single Re atom on freestanding 1H-MoS2 monolayer with two adjacent S vacancies in the top S layer (where it lands from above) was studied in r2SCAN+rVV10 (remark: this method missed its lab check), where its height above the sheet's mid-plane equals 1.75 Å. lone Sb atom on a substrate-free h-BN monolayer having a single vacancy at an N site (where it lands from above) was studied in r2SCAN+rVV10 (remark: this method missed its lab check), where its height above the sheet's mid-plane equals 1.84 Å. Within r2SCAN+rVV10, one In atom on free-standing monolayer 1T-SnS2 with one S vacancy in the upper face (where it lands from above) (remark: this method missed its lab check) is found to have a height above the sheet's mid-plane of 2.96 Å. Within r2SCAN+rVV10, one Li atom on free-standing monolayer 1H-MoS2 with one S vacancy in the top face, under 2% biaxial tensile strain (at the transition state for passing through) is found to have a height above the sheet's mid-plane of -0.02 Å, a Bader charge of Li of 0.80 e, a Hirshfeld moment of Li of 0.08 μB, a net spin moment of 3 μB, a shortest Li-Mo distance of 2.21 Å and a shortest Li-S distance of 2.29 Å. one V atom on suspended single-layer 1H-MoS2 with one O substituting for S on the upper side (where it lands from below) was studied in r2SCAN+rVV10 (remark: this method missed its lab check), where its height above the sheet's mid-plane equals -2.85 Å. one Li atom on free-standing monolayer h-BN with a single N vacancy (where it lands from below) was studied in r2SCAN+rVV10 (remark: this method missed its lab check), where its height above the sheet's mid-plane equals -1.77 Å. one Ti atom on suspended single-layer 1H-MoTe2 with one O substituting for Te on the upper side (at the transition state for passing through) was studied in r2SCAN+rVV10, where its height above the sheet's mid-plane equals -2.31 Å, its Bader charge of Ti equals 1.17 e, its Hirshfeld moment of Ti equals 0.92 μB, its net spin moment equals 2 μB, its shortest Ti-Mo distance equals 2.50 Å and its shortest Ti-Te distance equals 2.53 Å. one W atom on suspended single-layer 1H-WSe2 with one O substituting for Se on the upper side (where it lands from above) was studied in r2SCAN+rVV10 (remark: this method missed its lab check), where its height above the sheet's mid-plane equals 1.70 Å. one Cr atom on suspended single-layer 1H-MoTe2 with one O substituting for Te on the upper side (where it lands from below) was studied in r2SCAN+rVV10 (remark: this method missed its lab check), where its height above the sheet's mid-plane equals -3.54 Å. Within r2SCAN+rVV10, one Cu atom on free-standing monolayer 1H-WS2 with a vacancy of one W and three of its S neighbours (cut from the upper face) (at the transition state for passing through) is found to have a height above the sheet's mid-plane of -0.30 Å, a Bader charge of Cu of 0.41 e, a Hirshfeld moment of Cu of 0.05 μB, a net spin moment of 1 μB, a shortest Cu-S distance of 2.18 Å and a shortest Cu-W distance of 2.90 Å. Within r2SCAN+rVV10, single Sb atom on freestanding InSe monolayer with one Se vacancy in the top Se layer (where it lands from above) (remark: this method missed its lab check) is found to have a height above the sheet's mid-plane of 2.57 Å. Within r2SCAN+rVV10, lone Ag atom on a substrate-free h-BN monolayer having a single vacancy at an N site (where it lands from below) (remark: this method missed its lab check) is found to have a height above the sheet's mid-plane of -2.08 Å. single Pd atom on freestanding InSe monolayer with one Se vacancy in the top Se layer (where it lands from below) was studied in r2SCAN+rVV10 (remark: this method missed its lab check), where its height above the sheet's mid-plane equals -2.49 Å. Within r2SCAN+rVV10, one Pd atom on free-standing monolayer h-BN with a 21.8° tilt boundary of pentagons and heptagons, with N-N bonds (where it lands from above) (remark: this method missed its lab check) is found to have a height above the sheet's mid-plane of 2.09 Å. single K atom on freestanding 1H-WS2 monolayer with two adjacent S vacancies in the top S layer (where it lands from below) was studied in r2SCAN+rVV10 (remark: this method missed its lab check), where its height above the sheet's mid-plane equals -3.25 Å. Within r2SCAN+rVV10, In single atom on defective free-standing 1H-WSe2 monolayer with one missing W atom (where it lands from below) (remark: this method missed its lab check) is found to have a height above the sheet's mid-plane of -3.66 Å.